DFT results

Task: estimate the HSE06-D3(BJ) on r2SCAN+rVV10 geometries result for one Kr atom on free-standing monolayer h-BN with a triangular nine-atom hole (six B and three N) whose 9 rim atoms each carry one H (remark: r2SCAN+rVV10 missed its lab check on the few such cases measured).
Answer: physisorption energy (negative if bound) -0.172 eV

Q: What does HSE06 ΔSCF on r2SCAN geometries give for an O atom (neighbours In at 2.07 Å (which has 5 O), In at 2.09 Å (6 O), In at 2.20 Å (6 O); 3.6 Å from the defect) at an O vacancy (charge 0; the missing O was bonded to 2 In, 1 Ga and 1 Zn; nearest metals In at 1.6 Å, In at 2.0 Å, Zn at 2.5 Å, Ga at 2.8 Å and Zn at 3.6 Å) in amorphous mixed oxide of indium, gallium and zinc in the atomic proportions 5:1:3 (remark: not checked against measurements; a learned potential made the glass)?
A: The ΔBE(O 1s) relative to the O mean in the defect-free film is -0.39 eV.

Q: What does HSE06 give for a F-on-O substitution next to the O vacancy in tetragonal rutile SnO2 (lowest formation energy configuration for each q) (remark: the pair may not be bound; not checked against measurements)?
A: The relaxation volume in charge state +3 with the Fermi level at the valence band maximum is 2.5 Å3, the relaxation volume at charge +3, Fermi level at the bottom of the conduction band is 29.0 Å3, the sensitivity of the defect formation energy to biaxial tensile strain in the (001) plane, charge state +3, electron chemical potential at the VBM is 26 meV/%, the strain derivative of the defect formation energy for uniaxial stress along [100] (tensile strain positive), charge state +3, EF at the VBM, minimum over defect orientations is 3 meV/% and the maximum strain derivative of the defect formation energy over orientations, uniaxial tension along [100], charge state +3, Fermi level at the VBM is 8 meV/%.

Q: What does HSE06 ΔSCF on r2SCAN geometries give for an O atom (neighbours Ga at 1.81 Å (which has 4 O), In at 2.06 Å (4 O), In at 2.15 Å (6 O); 3.75 Å from the defect) at interstitial H (charge -1; as H on metal; nearest metals In at 1.9 Å, In at 2.2 Å, Ga at 2.6 Å, Ga at 2.6 Å and Zn at 2.8 Å) in InGaZnO4 with an amorphous structure (remark: not checked against measurements; a learned potential made the glass; usually not the lowest form at this charge; without the cell's charged background, about 0.2 eV higher per unit of positive charge)?
A: The ΔBE(O 1s) relative to the O mean in the defect-free film is -0.25 eV.